DFT results

Crystal, Space group, System, Functional, Remark, Isotropic ⁸⁹Y hyperfine coupling a [MHz], Axial ⁸⁹Y hyperfine coupling b (A∥ = a + 2b) [MHz]
cubic Y2O3, Ia-3, "N on O's site next to a vacancy of O, charge +2, spin 1/2, about C1 symmetry, nucleus: Y with 4 O at 2.16 to 2.24 Å and 1 N at 2.21 Å, 2.21 Å from the atom with the most spin", DD-PBE0 on HSE06 geometries, the isotropic part lacks core polarization, -27.6, -7.60